Simulation summary

compound & system & theory & remark & O 1s XPS peak shift in binding energy, referenced to O with 2 bonded H neighbours in H$_{2}$O vapour [eV] & initial-state contribution to the O 1s core-level shift relative to O bonded to 2 H in gas-phase H$_{2}$O [eV] & O 1s final-state shift (screening part only) vs. O bonded to 2 H in H$_{2}$O(g) [eV] \\
\hline
α-cristobalite SiO2(101) with 4.9 single silanols per nm² & O atom (in C6H21HfN3O4Ta; bonded to H and Ta; donating an H bond to O; one of 3 alike) of the adsorbed product of the step Ta-O-H* + Hf(NMe2)4 → Ta-O-Hf(NMe2)3* + HNMe2 (earlier: TaCl5 binds at O-H and loses Cl as HCl, then H2O replaces the grafted group's Cl with OH, releasing HCl (four times)), coverage 0.61 per nm² & r²SCAN ΔSCF on r²SCAN+rVV10 geometries & not checked against measurements; the product may have lower forms & -3.13 & -0.06 & -3.07 \\